DFT results

Rh(EtCp)(chd) adsorbed on Rh(211) precovered with 7.9 O per nm², 1.78 nm² cell, chd: 1,3-cyclohexadiene
functional: rev-vdW-DF2
remark: the layer rearranges into a higher form than its reference, and a lower one may exist; an adsorbate's ring lies on the surface, and has nearly left its metal
nearest-neighbor distance from adsorbate Rh to surface Rh: 2.71 angstrom
closest C(ads)–Rh(surf) contact: 2.14 angstrom
longest C–C bond in the adsorbed species: 1.54 angstrom
longest Rh-C bond length in the adsorbate: 2.29 angstrom